crystal & theory & ΔEf [eV per atom] \\
\hline
beta-copper gallium oxide & r2SCAN+rVV10 & -1.4 \\